Computed values

HfTaNb2N4 (space group P4mm)
functional: OFR2
electronic density of states near the Fermi level (within about 0.2 eV): 0.421 states/eV per atom

CoCuAl4 (space group R-3m)
functional: MS0
electronic density of states near the Fermi level (within about 0.2 eV): 0.464 states/eV per atom

LaMgNi2Ga2 (space group P-3m1)
functional: MS-PBEl
electronic density of states near the Fermi level (within about 0.2 eV): 0.597 states/eV per atom

RbO2F2 (space group C2/m)
functional: PBEsol
electronic density of states near the Fermi level (within about 0.2 eV): 0.858 states/eV per atom